First-principles data

compound & symmetry & method & Al 3p PDOS per atom integrated over occupied states & DOS-weighted average of E − E_F over occupied Al 3p states [eV] \\
\hline
Al3Ga2Ca2Ba & P6_3/mmc & r2SCAN & 2.5 & -3.04 \\